Compound, Case, Functional, Remark, Vacuum level offset ΔE_vac (positive polar face minus negative polar face) [eV]
a free-standing (011) film of 8 cation layers cut from polar orthorhombic (Pca21) ZrO2, "polar axis c, with 3 NH3 taken up on each face per 38 Å² cell", PBEsol on r²SCAN+rVV10 geometries, not checked against measurements; it may have no barrier to the lower form; some molecules are loosely bound and turn easily; sensitive to the arrangement of H; only metastable, -0.68